Computed values

At the GGA-PBEsol level, double perovskite Ba2MgWO6 (space group Fm-3m, cubic) shows an energy of formation of -2.9 eV per atom.
At the HSE level, Ba2Ta2O7 (space group Imma, orthorhombic) (in the Ba2Bi2O7 lattice) shows a computed band gap of 4.3 eV.